{"compound": "an extra Cl atom in amorphous Mo2C", "system": "in one cell, at the highest saddle of the easiest endless path, with nearby atoms Mo 2.22, Mo 2.29, Mo 2.29, Mo 2.48, Mo 2.62 Å away, without zero-point energy", "method": "PBEsol on rescaled r²SCAN geometries", "remark": "not checked against measurements; a site's energy may be too low, if the glass itself settled; a most stable site has a host atom moved to another place, and a lower one may have been missed; an unconverged hop may be higher; for H in metallic glasses such barriers are mostly above the measured ones; a learned potential made the glass", "activation energy of diffusion [eV]": 4.41}